Simulation summary

When diffusion of the Si vacancy along the coincidence interface of Si-terminated NiSi2(111) with N-terminated TiN(111) (matched at 7:12 surface cells, rotated by 10.9°, TiN strained by -2.8% and -2.8%) is calculated with DFT (r2SCAN) (remark: this method missed its lab check; an idealized interface), the Em along [-101] is 1.36 eV, the Em along [1-21] is 1.36 eV, the lowest-direction migration energy relative to bulk is -0.02 eV and the migration barrier in the easiest direction minus the bulk's, plus the segregation energy is 0.00 eV. When the reaction SiH4* → SiH3* + H* on Si-terminated PtSi(011) (axes b < a < c) precovered with 3.8 CH2CHCH2 per nm² (1.58 nm² cell) is calculated with r2SCAN+rVV10//rev-vdW-DF2 (remark: the same calculation in rev-vdW-DF2 missed its lab check on clean surfaces' barriers; the barrier may be too low, as DFT didn't follow the whole path; it binds differently on the clean surface), the transition-state destabilisation relative to the clean surface, both energies referenced to the gas (positive = less stable) is 0.22 eV. We ran optB88-vdW//rev-vdW-DF2 on the reaction Cu(hfac)(cod)(g) + 3/2 [Al(N(CH3)2)3]2(g) + 7/2 H2(g) → CuAl2(s) + Al(N(CH3)2)2(hfac)(g) + cod(g) + 7 HN(CH3)2(g) (cod: 1,5-cyclooctadiene, hfac: hexafluoroacetylacetonate) (remark: this method missed its lab check, putting depositions too far uphill) and found that its electronic contribution to the reaction energy is 2.98 eV, its ΔG at 200 °C with each gas at 1 bar is 0.26 eV, its ΔG at 300 °C with each gas at 1 bar is -0.40 eV and its ΔG at 400 °C with each gas at 1 bar is -1.04 eV. When the etch step (*GeH)(*Si)2Si(OH) + HF(g) → (*GeH)(*Si)SiF(OH) + *SiH (HF breaking the Si-Si back bond) on Si0.5Ge0.5(100), with OH on each dimer's Si and H on its Ge, on alternate sides of the row (at a site where one Si atom starts bonded to O at 1.66, Si at 2.35, Si at 2.37, Ge at 2.47 Å, 1.22 nm² cell) is calculated with ωB97M-V//r2SCAN+rVV10 with a CCSD(T) cluster correction (remark: not checked against measurements; one random arrangement of the alloy), the binding energy of the reactant on the surface before reaction (negative if bound) is -0.62 eV and the E(product) − E(separated reactants) is -0.97 eV. We ran DFT (r2SCAN) on an O atom (neighbours Ga at 1.79 Å (which has 4 O), Ga at 1.91 Å (5 O), Ga at 2.01 Å (4 O); 2.52 Å from the defect) at interstitial H (charge -1; as H on metal; nearest metals Ga at 1.6 Å, Ga at 2.3 Å, Ga at 2.6 Å, Ga at 3.0 Å and Ga at 3.2 Å) in amorphous GaZnO_x (Ga/Zn = 5/1) (remark: not checked against measurements; a learned potential made the glass; usually not the lowest form at this charge; without the cell's charged background, about 0.2 eV higher per unit of positive charge; with the core hole its sign may differ) and found that its O 1s binding energy shift in the initial-state approximation, relative to the O mean in the pristine film is -0.41 eV and its O 1s binding energy shift in the initial-state approximation, relative to the same atom without the defect is -0.52 eV. We ran PBEsol on HSE06 geometries on a complex of silicon substituting for hafnium and niobium substituting for hafnium (Si_Hf–Nb_Hf) in monoclinic hafnium dioxide [P21/c] (charge -1, spin 1, about C1 symmetry, nucleus: Si with 5 O at 1.69 to 1.86 Å, part of the defect, 3.26 Å from the atom with the most spin) (remark: the isotropic part lacks core polarization) and found that its A_iso(²⁹Si) is -70.4 MHz and its ²⁹Si anisotropic hyperfine parameter b (with A∥ = a + 2b) is -1.37 MHz. We ran harmonic transition-state theory on optB88-vdW//rev-vdW-DF2 on the ligand dissociation step on Rh(211) (BH2OC(CF3)(CHC(CF3)(O))* → hfac* + BH2*) (hfac: hexafluoroacetylacetonate) (remark: the same calculation in rev-vdW-DF2 missed its lab check on barriers; a lower, chelated state may have been missed) and found that its log10(k1/s⁻¹), forward step, T = 200 °C is -0.3, its log10(k1/s⁻¹), forward step, T = 300 °C is 2.0 and its log10(k1/s⁻¹), forward step, T = 400 °C is 3.7. When a complex of nitrogen substituting for oxygen and gallium substituting for aluminum (N_O–Ga_Al) in alpha-aluminium oxide (charge 0, spin 1/2, about C1 symmetry, nucleus: O with 4 Al at 1.86 to 1.97 Å, 2.83 Å from the atom with the most spin) is calculated with DD-PBE0 on HSE06 geometries, the isotropic part of the ¹⁷O hyperfine tensor is -3.72 MHz, the A_dip(¹⁷O) (A∥ = A_iso + 2A_dip) is -2.43 MHz, the oxygen-17 quadrupole coupling constant (QCC) is 2.36 MHz and the atomic spin population (Voronoi partitioning) is 0.012 electrons. When Cl2 adsorbed on bare rutile-phase SnO2(110) (coverage 0.78 per nm², reacted: split into Cl (on O) and Cl (on Sn), 1 Cl-Cl bond opened) is calculated with HSE06-D3//r2SCAN+rVV10 (remark: not checked against measurements; depends on the slab's thickness; other products may be lower), the reactive adsorption energy relative to the gas-phase molecule (negative = exothermic) is -1.45 eV. When an In atom (with a share of the trapped electrons; neighbours O at 2.09, 2.12, 2.12 and 2.20 Å; nearest metal Ga at 2.81 Å; 2.05 Å from the defect) at an O vacancy with one H 2.5 Å away (charge -1; as H on metal; the missing O was bonded to 3 In and 1 Ga; the metals nearest to the vacant site are Ga at 1.6 Å, In at 2.1 Å, In at 2.2 Å, In at 2.4 Å and In at 3.6 Å) in amorphous In-Ga-Zn oxide (In:Ga:Zn = 10:1:1) is calculated with HSE06 on r2SCAN geometries (remark: such values missed their lab check, which had only other elements; a learned potential made the glass; the structure isn't a minimum in HSE06; metals trap two of the electrons, and in HSE06 such forms are almost never as stable as charge +1), the ¹¹⁵In nuclear quadrupole coupling constant (C_Q) is 221 MHz and the asymmetry parameter of the nuclear quadrupole interaction is 0.19. We ran r2SCAN ΔSCF on HSE06 geometries on a Si atom (bonded to 2 O at 1.68 to 1.69 Å, 1 N at 1.71 Å and 1 Si at 2.36 Å; 1.4 Å from the defect's centre; 0.3 Å into the amorphous SiO2 from the interface) at an O vacancy (charge -2; 0.4 Å into the amorphous SiO2 from the interface) in a stack of SiO2/Si3N4 (remark: atoms' shifts narrowly missed their lab check; one small model of the interface; the carrier is trapped on other atoms nearby; the frozen core made Si's shifts 12% too large in test molecules; includes this model's interface dipole) and found that its Si 2p CLS vs. mean BE inside defect-free a-Si3N4 is -1.91 eV. When an O atom (bonded to 2 In and 1 Ga; 3.01 Å from the defect) at an O vacancy with one H 4.0 Å away (charge -1; as H on metal; the missing O was bonded to 4 In; the metals nearest to the vacant site are In at 1.7 Å, In at 1.9 Å, In at 2.0 Å, Zn at 3.7 Å and Ga at 3.8 Å) in In-Ga-Zn oxide (amorphous, 4:1:1 metal atomic ratio) is calculated with DFT (r2SCAN) (remark: such values missed their lab check; a learned potential made the glass; metals trap two of the electrons, and in HSE06 such forms are almost never as stable as charge +1), the ¹⁷O quadrupolar coupling constant C_Q is 5.15 MHz and the asymmetry parameter of the nuclear quadrupole interaction is 0.41. We ran hybrid DFT (HSE06) on rhodium substituting for titanium (Rh_Ti) in antiferrodistortive strontium titanium oxide (charge 0, spin 1/2, about C1 symmetry, nucleus: Sr with 12 O at 2.64 to 2.88 Å, 3.36 Å from the atom with the most spin) (remark: some of the distortion may be the host's own; the isotropic part lacks core polarization) and found that its isotropic hyperfine interaction constant A_iso for ⁸⁷Sr is -0.51 MHz and its b(⁸⁷Sr) (hyperfine convention A∥ = a + 2b) is -0.20 MHz. We ran PBEsol ΔSCF on r2SCAN+rVV10 geometries on a C atom (in C6H17HfN3; bonded to 3 H and N; 4.6 Å above the adsorbate-free surface's top heavy atom; one of 3 alike) of reacted Hf(NMe2)4 (split into C6H17HfN3 (on N and Si), H (on N) and C2H6N (on Si)) on adsorbate-free β-Si3N4(10-10) (surface concentration Γ = 0.76 nm⁻²) (remark: its lab check passed, but had no case like this; other products may be lower) and found that its binding energy Eb of the carbon 1s level with respect to the vacuum level of the surface without adsorbates (calibrated to one measured line) is 292.33 eV. We ran HSE06 on r2SCAN geometries on Sc_Si at the C core of the 30° Shockley partial dislocation in silicon carbide (SiC) [F-43m] (Burgers vector 1/6⟨112⟩, line along ⟨110⟩, glide plane (111), core structure: glide set, with its core atoms paired along the line, one defect per 12.3 Å of line) (remark: the same calculation in r2SCAN missed its lab check in Si) and found that its Eb to the dislocation (q = -1, Eb > 0 attractive) is 1.23 eV and its Eb to the dislocation (q = 0, Eb > 0 attractive) is 1.76 eV. When polar orthorhombic HfO2 (space group Pca2_1) with 6.25% of the cations replaced by Si and 6.25% by Sn (zero stress, one Hf28Si2Sn2O64 SQS supercell, coherent switching, oxygen moving across the cation planes, Pbcm pathway) is calculated with DFT (PBEsol) (remark: not checked against measurements; the polar phase is strongly distorted), the ferroelectric switching barrier is 177.1 meV per formula unit, the energy offset of the reversed-polarization state from the starting state, without dopant migration is 1.6 meV per formula unit and the Ps = ΔP/2 along the c axis is 86.7 μC/cm². We ran PBE0-D3(BJ)/SMD//B3LYP-D4 with no outer waters on the aqueous conversion of [Co(C4H5NO4)(H2O)3] (octahedral, quartet, ligand bound by 1 amine N and 2 carboxyl O) to [Co(C4H5NO4)(H2O)4] (octahedral, quartet, ligand bound by 1 amine N and 1 carboxyl O) (balanced by liquid water; ligand, in any protonation state: L-aspartate) (remark: not checked against measurements) and found that its ΔG° at 25 °C is 19.0 kJ/mol. We ran HSE06 on r2SCAN geometries on an In atom (bonded to 5 O and 1 H; to 6 O without the defect; 2.22 Å from the defect) at an O vacancy holding one H (charge +1; as H on metal; the missing O was bonded to 3 In and 1 Ga; nearest metals In at 2.1 Å, In at 2.3 Å, In at 2.3 Å, Ga at 2.4 Å and Ga at 3.7 Å) in In-Ga-Zn oxide (amorphous, 3:2:1 metal atomic ratio) (remark: such values missed their lab check, which had only other elements; a learned potential made the glass) and found that its ¹¹⁵In nuclear quadrupole coupling constant (C_Q) is 230 MHz. We ran PBE0-D3(BJ) on r2SCAN+rVV10 geometries on the reaction Si-C + CH3OH → Si-OCH3 + H-C of one molecule with one Si-C bond in amorphous SiOCN with 11% H (modelled as Si40O40N18C10H14) (at one 1.98 Å bond picked for a low transition state and for a low product, with the attacked Si bonded to 2 O, 1 N and 1 C, and the leaving C to 2 H and 2 Si at angles of 97°, 109° and 140° to the bond) (remark: the same calculation in r2SCAN+rVV10 missed its lab check on reaction energies; the glass is a bond-switching model) and found that its energy of reaction from the separated gas molecule and glass, negative when energetically favored is -3.30 eV. When cleavage fracture on (100) planes in barium tin oxide (BaSnO3) [Pm-3m] (cubic perovskite phase, separation between atomic layers spaced 2.07 Å, Ba/O outer layer on one fracture face and Sn/O outer layer on the other) is calculated with DFT (r2SCAN), the cleavage stress σ at an opening of 0.15 Å (unrelaxed) is 12.9 GPa, the cleavage stress σ at an opening of 0.3 Å (unrelaxed) is 18.0 GPa, the cleavage stress σ at an opening of 0.41 Å (unrelaxed) is 18.7 GPa, the cleavage stress σ at an opening of 0.45 Å (unrelaxed) is 18.6 GPa, the cleavage stress σ at an opening of 0.6 Å (unrelaxed) is 17.8 GPa and the cleavage stress σ at an opening of 0.8 Å (unrelaxed) is 15.1 GPa. We ran TASK on P on In's site near the interface of Al2O3 on In-terminated InP(001) (3.0 Å into the InP from interface 1, the upper cation-terminated (001) face of InP against Al2O3, at a site bonded to 4 P) (remark: one site in one model; includes a wider rearrangement of the stack; not converged with the cell's size; the same calculation in HSE06 missed its lab check) and found that its effective correlation energy U for defect charge q = +1 is -0.25 eV. When an O vacancy with added H near the interface of amorphous ZrO2 on amorphous Al2O3 (5.4 Å into the amorphous ZrO2 from interface 1) is calculated with hybrid DFT (HSE06) (remark: one site in one model; a lower structure may be missing; the passivant doesn't stay bonded at the defect; not checked against measurements), the energy required to remove the H atom to a free neutral atom at fixed defect charge +2 is 1.34 eV. We ran hybrid DFT (HSE06) on a complex of nitrogen substituting for oxygen and lithium substituting for gallium (N_O–Li_Ga) in monoclinic gallia (charge 0, spin 1/2, on the O site with 3 Ga at a mean 1.91 Å and the Ga site with 6 O at a mean 2.00 Å, about C1 symmetry, nucleus: Ga with 4 O at 1.80 to 1.96 Å, 2.78 Å from the atom with the most spin) (remark: the isotropic part lacks core polarization) and found that its smallest-magnitude principal value of the ⁶⁹Ga hyperfine tensor is -9.23 MHz, its middle principal value of A(⁶⁹Ga) by magnitude is -11.6 MHz and its largest-magnitude principal value of the ⁶⁹Ga hyperfine tensor is -13.0 MHz. We ran DFT (r2SCAN) on a Si vacancy near the interface of SiO2 on Si0.75Ge0.25(110) strained to Si (2.9 Å into the Si0.75Ge0.25 from interface 1, at a site bonded to 2 Ge + 2 Si, Fermi level at the VBM of Si0.75Ge0.25, against Si) (remark: one site in one model; the carrier is trapped on other atoms nearby; not checked against measurements) and found that its formation energy for a defect charge of -1 is 3.38 eV.